Computed values

Crystal	Space group	System	Method	Computed band gap [eV]
Na3SbS4	I-43m, No. 217	(001)-oriented surface, film thickness 17.8 Å	LDA	1.89